Q: What does MACE-MPA-0 (machine-learned potential) give for ZrGe3Si2N8 (space group Pm, no. 6)?
A: The energy of formation is -0.58 eV per atom.

Task: estimate the revTPSS result for CuIr (space group P-1, no. 2) (remark: doubtful: it includes the strain energy of another functional's geometry).
Answer: energy of formation 0.52 eV per atom

Q: What does DFT (PBE) give for V8Mn2CGe6 (space group P-31m, no. 162)?
A: The energy of formation is -0.35 eV per atom.

Q: What does DFT-LDA give for FeMnV2 (space group P4/mmm, no. 123) (remark: doubtful: it includes the strain energy of another functional's geometry)?
A: The energy of formation is -0.27 eV per atom.

Q: What does rev-vdW-DF2 give for W2SSe3 (space group P-6m2, no. 187)?
A: The energy of formation is -0.65 eV per atom.

Q: What does DFT-LDA give for Al3Sc2Y2N7 (space group R-3m, no. 166) (remark: doubtful: it includes the strain energy of another functional's geometry)?
A: The energy of formation is -1.82 eV per atom.

Q: What does DFT-LDA give for a sheet of PtSSe?
A: The energy of formation is -0.39 eV per atom.

Task: estimate the RPBE result for ZrBa2Te4 (space group I4/mmm, no. 139).
Answer: energy of formation -1.39 eV per atom